Computed values

At the LDA+SOC level, Ge3C [P-4m2] (remark: doubtful: it includes the strain energy of another functional's geometry) shows a formation energy of 0.5 eV/atom. According to LDA, GaAl2As3 [P3m1] has a volume of 22 Å³/atom.